First-principles data

tetralithium diphosphate (space group No. 2) by diffusion Monte Carlo on cohesion (with LDA's fixed nodes, against r2SCAN) → ΔE_coh (DMC − DFT) 0.02 eV atom⁻¹
SrSi6N8 (space group No. 44) by diffusion Monte Carlo on cohesion (with LDA's fixed nodes, against r2SCAN+rVV10) → ΔE_coh (DMC − DFT) -0.09 eV atom⁻¹
RbHSeO3 (space group P-1) by diffusion Monte Carlo on cohesion (with LDA's fixed nodes, against r2SCAN) → ΔE_coh (DMC − DFT) 0.01 eV atom⁻¹
TeO3 (space group R-3c) by diffusion Monte Carlo on cohesion (with LDA's fixed nodes, against r2SCAN) → ΔE_coh (DMC − DFT) -0.41 eV atom⁻¹
(NH4)2(H3PO4)(SO4) (space group Pc) by diffusion Monte Carlo on cohesion (with LDA's fixed nodes, against r2SCAN+rVV10) → ΔE_coh (DMC − DFT) -0.04 eV atom⁻¹
C3A (space group No. 139) by diffusion Monte Carlo on cohesion (with LDA's fixed nodes, against r2SCAN) → ΔE_coh (DMC − DFT) -0.11 eV atom⁻¹
Ba3Sr4O7 (space group No. 166) by diffusion Monte Carlo on cohesion (with LDA's fixed nodes, against r2SCAN) → ΔE_coh (DMC − DFT) -0.11 eV atom⁻¹
Ca5Al2Si3O14 (space group No. 15) by diffusion Monte Carlo on cohesion (with LDA's fixed nodes, against r2SCAN) → ΔE_coh (DMC − DFT) -0.11 eV atom⁻¹